| Crystal | Symmetry | System | Method | Remark | Result |
|---|---|---|---|---|---|
| wurtzite GaN | P63mc | Sc on Ga's site next to interstitial F, charge 0, spin 1/2, about Cs symmetry, nucleus: Ga with 4 N at 1.94 to 1.95 Å, 4.15 Å from the atom with the most spin, mean of 2 alike | HSE | this charge is never the stable one; the isotropic part lacks core polarization | isotropic ⁶⁹Ga hyperfine coupling a -2.97 MHz; axial ⁶⁹Ga hyperfine coupling b (A∥ = a + 2b) 1.62 MHz |
| baddeleyite (zirconium dioxide) | - | substitutional Rh on the Zr site (Rh$_{\mathrm{Zr}}$), charge 0, spin 1/2, about C1 symmetry, nucleus: Zr with 7 O at 2.06 to 2.28 Å, 3.41 Å from the atom with the most spin | HSE | hardly checked against measurements for such a metal; the isotropic part is numerically unsure by about 3 MHz; the isotropic part lacks core polarization | isotropic ⁹¹Zr hyperfine coupling a -5.60 MHz |
| aqueous cleavage of the Si-O bond of SiH2(SiH3)-OH (a cluster model of silicon) by acid hydrolysis with H3O⁺ | - | 3 further explicit waters, etchant at 1 mol/L, associative path | LC-ωPBE-D3(BJ)/SMD//B3LYP-D4 | this method missed its lab check; in ωB97M-V/SMD it lies below a neighboring minimum, so is no barrier from that side; probably too high, as the hydronium must stay beside the bond | Gibbs energy of the first transition state relative to the separated reactants (Si-O forms and H transfer, 25 °C) 37.8 kJ/mol; Gibbs energy of the second transition state relative to the separated reactants (Si-O breaks and H transfer, 25 °C) 47.6 kJ/mol |
| α-quartz silicon dioxide | - | Hf–Li complex (Hf$_{\mathrm{Si}}$–Li$_{\mathrm{i}}$), charge 0, spin 1/2, about C2 symmetry, nucleus: Si with 4 O at 1.60 to 1.63 Å, 3.17 Å from the atom with the most spin, mean of 2 alike | HSE | this charge is never the stable one; the isotropic part lacks core polarization | isotropic ²⁹Si hyperfine coupling a 1.88 MHz; axial ²⁹Si hyperfine coupling b (A∥ = a + 2b) 0.24 MHz |
| transition state for diffusion of F into the Ru/Si-terminated CsCl-type RuSi(110) surface | - | the most weakly bound atom of an adsorbed layer of 9.6 F atoms/nm² (7 per cell), with the others left on the surface, between its most stable site on the surface and that up to 2.15 Å deep | rev-vdW-DF2 | the saddle leads to a state with a displaced host atom | height of F above the clean surface's top atoms -1.55 Å; distance from F to the nearest Si 1.67 Å; distance from F to the nearest other F of the layer 3.17 Å; Bader charge of F -0.90 e |
| amorphous phase of Ga$_{2}$O$_{3}$ | - | one Kr atom | r²SCAN on r²SCAN+rVV10 geometries | not checked against measurements; a learned potential made the glass | solution energy at the lowest site (from the free gas, negative if bound, median over 5 cells) 1.61 eV |
| sandwich of non-crystalline SiO$_{2}$ between molybdenum (110) slabs enriched in oxygen by 1.8 atoms per nm² | - | Ti on Si's site (2.5 Å into the amorphous SiO2 from the electrode's outer plane; nearest its centre are Ti at 0.0 Å, O at 1.9 Å and O at 1.9 Å) in a stack | PBEsol on r²SCAN geometries | atoms' shifts narrowly missed their lab check; one small model of the interface; the stack has a lower, rebuilt form; includes a wider rearrangement of the stack | initial-state O 1s binding-energy shift caused by the defect (one atom 1.9 Å from the defect's centre, the lower in value of 2 sorts there) -0.66 eV; initial-state O 1s binding-energy shift caused by the defect (one atom 1.9 Å from the defect's centre, the higher in value of 2 sorts there) -0.12 eV; initial-state O 1s binding-energy shift caused by the defect (one atom 2.0 Å from the defect's centre) 0.25 eV; initial-state Si 2p binding-energy shift caused by the defect (one atom 2.6 Å from the defect's centre) -0.82 eV; initial-state Mo 3d binding-energy shift caused by the defect (one atom 2.6 Å from the defect's centre) -0.34 eV; initial-state Si 2p binding-energy shift caused by the defect (one atom 2.7 Å from the defect's centre) -0.19 eV |
| interstitial-type H defect near the interface of an orthorhombic Hf$_{0.5}$Zr$_{0.5}$O$_{2}$(100) layer on non-crystalline Al$_{2}$O$_{3}$ | - | 5.4 Å into the amorphous Al2O3 from interface 2, bonded to 1 O at charge +1, bonded to 2 Al at charge -1 | r²SCAN | one site in one model; a metastable level in HSE06; its depth differs with its charge; the same calculation in HSE06 missed its lab check | transition level above valence band of orthorhombic Hf0.5Zr0.5O2 (0/-1) 1.61 eV |
| amorphous phase of SrTiO$_{3}$ | - | reaction Sr-O + NH3 → Sr-NH2 + H-O of one molecule with one Sr-O bond, at one 2.41 Å bond picked for a low transition state, with the attacked Sr bonded to 7 O, and the leaving O to 2 Ti and 1 Sr at angles of 106° and 159° to the bond | r²SCAN+rVV10 | not checked against measurements; a learned potential made the glass; other bonds change too; the search is unsure in glasses with a metal | energy of the molecule beside the bond before it reacts (relative to the free gas and the empty glass) -0.37 eV |
| pristine (111) facet of Pt | - | ordered monolayer of the phosphonic acid C4H11O3P (R-PO(OH)2 → RPO3* + H2, R = butyl) | optB88-vdW on rev-vdW-DF2 geometries | this kind of calculation missed its lab check | packing density with the lowest energy per molecule (out of 3.75, 4.28 and 5) 4.28 molecules/nm² |
| amorphous GeS2 | - | reaction Ge-S + HCl → Ge-Cl + H-S of one molecule with one Ge-S bond, at one 2.21 Å bond picked as typical, with the attacked Ge bonded to 4 S, and the leaving S to 2 Ge at an angle of 98° to the bond | r²SCAN+rVV10 | a learned potential made the glass; leaves out any barrier to the bond's final parting | zero-point correction to the transition-state energy (relative to the free gas and the empty glass) 0.00 eV |
| clean (110) surface of GaAs | - | Cl atom (bonded to Zr; one of 2 alike) of intact adsorbed ZrCl4, coverage 0.74 per nm² | PBEsol ΔSCF on r²SCAN+rVV10 geometries | not checked against measurements | core-level Cl 2p3/2 binding-energy shift (relative to Cl bonded to Zr in gaseous ZrCl4) -2.31 eV |